Calculated properties

The (010) face of Ag2In8Sb4As3Te3 [C2] (slab: large) was studied in RPBE, where its adsorption energy of H by RPBE equals -0.62 eV, its adsorption energy of Cl by RPBE equals -0.46 eV and its adsorption energy of H less that of Cl by RPBE equals -0.16 eV. Cu3SbSe3 [Pnma] was studied in HSE06+D3, where its energy of formation equals -0.22 eV per atom. Measurements on it find a formation enthalpy of -0.2428 eV/atom (298 K, EMF). Within r2SCAN, K5Cr8S16 [R-3m] (remark: the magnetic order is undecided) is found to have a net moment of 0.72 μB per atom. Within r2SCAN, BaSr2BiI2Br [P4/mmm] is found to have a density of 4.54 g/cm³, an energy above competing phases of 69 meV/atom and a cohesive energy of 3.47 eV/atom.